Simulation summary

Within PBEsol + Landauer transport, the Σ37 (743)[-111] symmetric tilt grain boundary in CsCl-type RhAl (remark: the same calculation in r2SCAN missed its lab check on pure metals' clean boundaries; may depend on the cell's size) is found to have a specific resistance of 2.80 fΩ m², a mean electron reflection probability of 55.0 % and a Landauer conductance per area of 0.1962 ×10¹⁵ S/m².
Within PBEsol, tetragonal (P42/nmc) HfO2 with Y on 6.25% of the cation sites and compensating vacancies on 1.56% of the O sites (clamped to the polar phase's (001) plane at +3% biaxial strain, in its own lowest orientation, one quasi-random Hf30Y2O63 cell) (remark: the same calculation in r2SCAN+rVV10 missed its lab check; the tetragonal cell is distorted, and is tetragonal only on average) is found to have a mean static permittivity (at fixed strain) of 30.2, a static permittivity normal to the film (at fixed strain, with its fourfold axis in the film's plane) of 28.6, a lowest principal static permittivity (at fixed strain) of 18.1, a middle principal static permittivity (at fixed strain) of 28.4 and a highest principal static permittivity (at fixed strain) of 44.1.